r2SCAN+D3(BJ) gives monoclinic ordered Zr₀.₅Ti₀.₅SeTe (space group P2/m) an a-axis length of 6.507 Å, a unit-cell edge length b of 3.756 Å, a c-axis lattice parameter of 6.543 Å, a D_calc of 5.743 g/cm^3, an average nearest-neighbor distance of 2.665 Å and a conventional unit cell angle β of 92.99 deg.
DFT (PBEsol) gives rhombohedral MnNiF₆ (space group R3̄) a formation energy per atom of -2.09 eV per atom.